- bare Cu(100) surface, ordered monolayer of the phosphonic acid C11H23O3P (R-PO(OH)2 → RPO3H* + ½ H2, R = undec-10-enyl), 5.26 molecules per nm², 2 per cell: rev-vdW-DF2 (remark: not checked against measurements) work function of the surface without the monolayer 4.81 eV